Simulation summary

Compound & Space group & Theory & Remark & Result \\
\hline
MgPb₃TeSe₃ & Pm & PET-OMAD-S (machine-learned potential) & - & lowest optical phonon at the zone centre (negative if imaginary) 32.11 cm⁻¹ \\
Na₃NbO₈ & I4̄2m & MACE-MPA-0 (machine-learned potential) & - & lowest optical phonon at the zone centre (negative if imaginary) -33.09 cm⁻¹ \\
Pd₆CoAl₂ & Fmmm & SevenNet-0 (machine-learned potential) & doubtful: it relaxed to a cell whose proportions differ from the given one's by over 8% & lowest optical phonon at the zone centre (negative if imaginary) 41.67 cm⁻¹ \\
NaAgC2N2 & R-3m & DFT-PBEsol & - & lowest optical phonon at the zone centre (negative if imaginary) 55.75 cm⁻¹; onset of strong absorption (10 per μm) 2.587 eV; reflectance at 589 nm 13.45 %; refractive index at 589 nm 2.158; extinction coefficient at 589 nm 0.000; refractive index at 193 nm 1.960 \\
La₂S₂HF & P6̄m2 & DFT-PBEsol & - & lowest optical phonon at the zone centre (negative if imaginary) 90.59 cm⁻¹; mean electronic relative permittivity 6.755; long-wavelength refractive index (mean over directions) 2.599; birefringence (extraordinary less ordinary index) -0.022 \\
BaMgAsO₄F & C2/c & SevenNet-0 (machine-learned potential) & - & lowest optical phonon at the zone centre (negative if imaginary) 40.75 cm⁻¹ \\
Hf₂SnGeO₈ & Cmmm & SG4 & - & lowest optical phonon at the zone centre (negative if imaginary) 80.68 cm⁻¹ \\
MnMoRh₂ & P4/mmm & SevenNet-l3i5 (machine-learned potential) & not the ground state & lowest optical phonon at the zone centre (negative if imaginary) -106.2 cm⁻¹ \\